Simulation summary

Task: estimate the DFT-r2SCAN result for Ca$_4$Zn (P$\bar{4}$2$_1$c).
Answer: electron occupation of the 3d subshell per zinc atom 10 and Zn 3d-band center vs. E$_F$ (occupied states) -7.20 eV

Q: What does r2SCAN+U give for SrLa$_2$Mn$_2$O$_7$ (I4/mmm)?
A: The electron occupation of the 2p subshell per oxygen atom is 5.0 and the O 2p-band center vs. E$_F$ (occupied states) is -4.24 eV.

Q: What does DFT-r2SCAN give for Fe$_3$CoRh$_{12}$ (P4/mmm)?
A: The electron occupation of the 3d subshell per iron atom is 6.4, the Fe 3d-band center vs. E$_F$ (occupied states) is -3.66 eV, the electron occupation of the 3d subshell per cobalt atom is 7.5, the Co 3d-band center vs. E$_F$ (occupied states) is -3.12 eV, the electron occupation of the 4d subshell per rhodium atom is 8.3 and the Rh 4d-band center vs. E$_F$ (occupied states) is -2.90 eV.

Task: estimate the DFT-r2SCAN result for La2In8Sn (P4/mmm).
Answer: electron occupation of the 5p subshell per indium atom 1.8, In 5p-band center vs. E$_F$ (occupied states) -2.72 eV, electron occupation of the 5s subshell per tin atom 1.5, Sn 5s-band center vs. E$_F$ (occupied states) -6.68 eV, electron occupation of the 5p subshell per tin atom 2.4 and Sn 5p-band center vs. E$_F$ (occupied states) -3.13 eV

Task: estimate the DFT-r2SCAN result for Ca$_2$Pt$_4$Si$_3$As (P$\bar{4}$m2).
Answer: electron occupation of the 5d subshell per platinum atom 9.0, Pt 5d-band center vs. E$_F$ (occupied states) -4.30 eV, electron occupation of the 3p subshell per silicon atom 3.0, Si 3p-band center vs. E$_F$ (occupied states) -4.13 eV, electron occupation of the 4s subshell per arsenic atom 1.7 and As 4s-band center vs. E$_F$ (occupied states) -11.97 eV

Q: What does DFT-r2SCAN give for Sr$_2$NiAuP$_2$ (P$\bar{6}$m2)?
A: The electron occupation of the 3d subshell per nickel atom is 9.0, the Ni 3d-band center vs. E$_F$ (occupied states) is -1.21 eV, the electron occupation of the 5d subshell per gold atom is 9.6, the Au 5d-band center vs. E$_F$ (occupied states) is -5.45 eV, the electron occupation of the 3p subshell per phosphorus atom is 4.4 and the P 3p-band center vs. E$_F$ (occupied states) is -2.99 eV.

Q: What does DFT-r2SCAN give for La$_2$Rh$_2$PtSi$_3$ (Amm2)?
A: The electron occupation of the 5d subshell per platinum atom is 8.9, the Pt 5d-band center vs. E$_F$ (occupied states) is -3.85 eV, the electron occupation of the 3p subshell per silicon atom is 2.8 and the Si 3p-band center vs. E$_F$ (occupied states) is -3.43 eV.

Q: What does DFT-r2SCAN give for CoPd2Pt5 (I4/mmm)?
A: The electron occupation of the 3d subshell per cobalt atom is 7.5, the Co 3d-band center vs. E$_F$ (occupied states) is -2.85 eV, the electron occupation of the 4d subshell per palladium atom is 9.3, the Pd 4d-band center vs. E$_F$ (occupied states) is -2.73 eV, the electron occupation of the 5d subshell per platinum atom is 8.9 and the Pt 5d-band center vs. E$_F$ (occupied states) is -3.47 eV.

Q: What does DFT-r2SCAN give for Ti$_2$Au$_8$Zn (C2/m)?
A: The electron occupation of the 3d subshell per titanium atom is 2.9, the Ti 3d-band center vs. E$_F$ (occupied states) is -2.42 eV, the electron occupation of the 5d subshell per gold atom is 9.7, the Au 5d-band center vs. E$_F$ (occupied states) is -4.95 eV, the electron occupation of the 3d subshell per zinc atom is 10 and the Zn 3d-band center vs. E$_F$ (occupied states) is -7.72 eV.

Task: estimate the r2SCAN+rVV10 result for BaPtBi2 (Cmcm).
Answer: electron occupation of the 5p subshell per barium atom 6.0, Ba 5p-band center vs. E$_F$ (occupied states) -14.11 eV, electron occupation of the 5d subshell per platinum atom 9.2, Pt 5d-band center vs. E$_F$ (occupied states) -3.33 eV, electron occupation of the 6s subshell per bismuth atom 1.8 and Bi 6s-band center vs. E$_F$ (occupied states) -11.19 eV

Task: estimate the DFT-r2SCAN result for SrCaRuO$_4$ (I4mm).
Answer: electron occupation of the 4d subshell per ruthenium atom 5.9, Ru 4d-band center vs. E$_F$ (occupied states) -4.12 eV, electron occupation of the 2p subshell per oxygen atom 5.1 and O 2p-band center vs. E$_F$ (occupied states) -3.97 eV

Task: estimate the DFT-r2SCAN result for SrPdCuGa (R3m).
Answer: electron occupation of the 4p subshell per gallium atom 2.8 and Ga 4p-band center vs. E$_F$ (occupied states) -2.64 eV

Q: What does r2SCAN+U+rVV10 give for Rb$_2$VCl$_5$ (Fmm2)?
A: The electron occupation of the 4p subshell per rubidium atom is 6.0, the centre of gravity of the occupied Rb 4p states with respect to the top of the valence band is -9.74 eV, the electron occupation of the 3d subshell per vanadium atom is 3.4, the centre of gravity of the occupied V 3d states with respect to the top of the valence band is -1.93 eV, the electron occupation of the 3p subshell per chlorine atom is 5.6 and the centre of gravity of the occupied Cl 3p states with respect to the top of the valence band is -2.55 eV.

Q: What does DFT-r2SCAN give for Y$_2$Co$_3$IrP$_4$ (P$\bar{4}$m2)?
A: The electron occupation of the 3p subshell per phosphorus atom is 3.6 and the P 3p-band center vs. E$_F$ (occupied states) is -5.05 eV.

Q: What does DFT-r2SCAN give for ZrRh4In3 (I4/mmm)?
A: The electron occupation of the 5p subshell per indium atom is 2.1 and the In 5p-band center vs. E$_F$ (occupied states) is -3.79 eV.

Q: What does DFT-r2SCAN give for Zn$_4$Ga$_3$ (Immm)?
A: The electron occupation of the 3d subshell per zinc atom is 10, the Zn 3d-band center vs. E$_F$ (occupied states) is -7.90 eV, the electron occupation of the 4s subshell per gallium atom is 1.4, the Ga 4s-band center vs. E$_F$ (occupied states) is -6.28 eV, the electron occupation of the 4p subshell per gallium atom is 2.7 and the Ga 4p-band center vs. E$_F$ (occupied states) is -4.36 eV.